Computed values

[rev-vdW-DF2] N2H4* → 2 NH2* on CH2CHCHCH2-precovered Mo(110) (1.8 CH2CHCHCH2/nm²), 1.12 nm² cell (remark: this method missed its lab check on clean surfaces' barriers; the layer has a lower arrangement that the search missed; any barrier to entering the layer is left out): energy of the transition state relative to the gas-phase reactant = -1.13 eV
[RPBE//rev-vdW-DF2] reaction Ru(EtCp)2* → Ru(EtCp)* + (EtCp)* on Ru(10-15) precovered with 5.9 O per nm², 1.69 nm² cell (remark: the layer rearranges into a higher form than its reference, and a lower one may exist; the search may have missed a lower arrangement of the layer): energy of the transition state relative to the gas-phase reactant = 1.14 eV, energy of the transition state less that on the clean surface, both relative to the gas = 0.85 eV
[rev-vdW-DF2] reaction TiCpCl3* → Ti(cyclo[CCHCHCHCH])Cl3* + H* on Si-terminated C54-TiSi2(111) precovered with 17.6 Ti per nm², 1.36 nm² cell (remark: this method missed its lab check on clean surfaces' barriers; only an estimate, as no saddle converged; further bonds break past the saddle): energy of the transition state relative to the gas-phase reactant = -4.07 eV
[r2SCAN+rVV10//rev-vdW-DF2] SiH4* → SiH3* + H* step on Si-terminated TaSi2(10-12) at a CH3 precoverage of 7.9 nm⁻², 1.53 nm² cell (remark: the same calculation in rev-vdW-DF2 missed its lab check on clean surfaces' barriers; the layer has a lower arrangement that the search missed; the surface itself rearranges; the layer rearranges into a higher form than its reference, and a lower one may exist; any barrier to entering the layer is left out): energy of the transition state relative to the gas-phase reactant = -0.82 eV
[optB88-vdW//rev-vdW-DF2] elementary step SiH2I2* → SiHI2* + H* on the I-precovered (6.3 per nm²) Si-terminated PtSi(011) surface, axes b < a < c, 1.58 nm² cell (remark: the same calculation in rev-vdW-DF2 missed its lab check on clean surfaces' barriers): energy of the transition state relative to the gas-phase reactant = 1.52 eV
[r2SCAN+rVV10//rev-vdW-DF2] the reaction Ir(C2H4)2(Cp)* → Ir(C2H4)2* + (Cp)* on Ir(211) precovered with 7.7 NH per nm², 1.82 nm² cell (remark: the same calculation in rev-vdW-DF2 missed its lab check on clean surfaces' barriers): energy of the transition state relative to the gas-phase reactant = -1.59 eV, energy of the transition state less that on the clean surface, both relative to the gas = 4.03 eV
[rev-vdW-DF2] reaction ScCp2Cl* → ScCp2* + Cl* on Al/Sc-terminated Al3Sc(111) precovered with 10.3 H per nm², 2.03 nm² cell (remark: this method missed its lab check on clean surfaces' barriers; any barrier to entering the layer is left out): energy of the transition state relative to the gas-phase reactant = -0.58 eV
[optB88-vdW//rev-vdW-DF2] reaction SiO* → O* + Si* on Si-terminated Mo3Si(110) precovered with 17.7 Si per nm², 1.35 nm² cell (remark: the same calculation in rev-vdW-DF2 missed its lab check on clean surfaces' barriers; the barrier may be too high, as the path starts above the reactants' lowest state; the search may have missed a lower arrangement of the layer): energy of the transition state relative to the gas-phase reactant = -1.76 eV, energy of the transition state less that on the clean surface, both relative to the gas = 0.05 eV
[RPBE//rev-vdW-DF2] the reaction Ni(iPr-dad)2* → Ni(CH3CH(CH3)NCHCHNC(CH3)CH3)(iPr-dad)* + H* on Ni/Si-terminated NiSi(111) precovered with 2.6 Si per nm², 1.54 nm² cell, iPr-dad: 1,4-diisopropyl-1,4-diazabutadiene (remark: DFT didn't follow the whole path): energy of the transition state relative to the gas-phase reactant = 1.33 eV
[r2SCAN+rVV10//rev-vdW-DF2] the reaction Al(N(CH3)2)3* → Al(N(CH3)2)2* + N(CH3)2* on Al-terminated RuAl(100) precovered with 11.2 F per nm², 1.61 nm² cell (remark: the same calculation in rev-vdW-DF2 missed its lab check on clean surfaces' barriers; the barrier may be too high, as the path starts above the reactants' lowest state; the layer rearranges into a higher form than its reference, and a lower one may exist; the search may have missed a lower arrangement of the layer; any barrier to entering the layer is left out): energy of the transition state relative to the gas-phase reactant = -2.06 eV
[optB88-vdW//rev-vdW-DF2] reaction Cu(P(CH3)3)(Cp)* → Cu(Cp)* + P(CH3)3* on Al-terminated θ-CuAl2(001) precovered with 15.9 Al per nm², 1.83 nm² cell (remark: the same calculation in rev-vdW-DF2 missed its lab check on clean surfaces' barriers): energy of the transition state relative to the gas-phase reactant = -1.71 eV, energy of the transition state less that on the clean surface, both relative to the gas = -0.13 eV
[RPBE//rev-vdW-DF2] cleavage of Ni(CH2CHCH2)2* into Ni(CH2CHCH2)(CH2CHCH)* + H* on a δ-Ni2Si(100) slab (cell axes b < a < c) terminated by Ni and pre-covered by 5.7 Cl per nm², 1.05 nm² cell: energy of the transition state relative to the gas-phase reactant = 1.78 eV